First-principles data

Sr2Ni2O5 (space group Amm2); r2SCAN+U; enthalpy of formation -1.8 eV atom⁻¹
LaCu4Zn (space group Cmmm); r2SCAN; enthalpy of formation -0.2 eV atom⁻¹
Tl2PdBr5Cl (space group Cm); r2SCAN+rVV10; enthalpy of formation -0.7 eV atom⁻¹
LiFeCr2O8 (space group P-4); PBE0; enthalpy of formation -1.6 eV atom⁻¹